DFT results

r²SCAN molecular dynamics predicts that the recoil ejection of S from the surface of monolayer of MoS2, then modified (S replaced by 2 O: 2.9 per nm²) (outward normal impulse on the sulfur atom, bound to the surface via 4 molybdenum neighbors and recessed 2.17 Å from the highest atom, recoil energy 7.75 eV, one trajectory in a 1.40 nm² cell at 0 K) has an E⊥(S) at t = 106.12 fs of 0.75 eV, an E⊥(S) at t = 130.12 fs of 0.83 eV, an E⊥(S) at t = 151.12 fs of 0.87 eV and an E⊥(S) at t = 172.12 fs of 0.87 eV.